Simulation summary

According to r²SCAN, H at an interstitial site in amorphous InGaZnO4 formed by cooling at 270 K/ps (charge -1, as a hydroxyl whose O is bonded to Zn at 1.94 Å, Zn at 2.03 Å, In at 2.49 Å, with the next O 2.06 Å from H) (remark: a learned potential made the glass; this method's wavenumbers just missed their lab check) has a harmonic O-H stretch wavenumber of 3498 cm-1, a O-H bond length of 0.979 Å and a Bader charge of H of 0.60 e. According to r2SCAN+rVV10, an inhibitor layer of butylamine (bound by BuNH2 + OH* → C4H10N* + H2O) on OH-terminated amorphous SiO2 (4.1 OH nm⁻²) (1.45 nm² cell) (remark: this method missed its lab check on layers' densities and losses; one patch of a glass that a learned potential made; the slab has a lower form; this layer may not form) has a reaction energy per added molecule (from 0 to 0.7 per nm²) of 0.05 eV, a reaction energy per added molecule (from 0.7 to 1.4 per nm²) of 0.21 eV, a reaction energy per added molecule (from 1.4 to 2.1 per nm²) of 0.20 eV and a reaction energy per added molecule (from 2.1 to 2.8 per nm²) of 0.22 eV.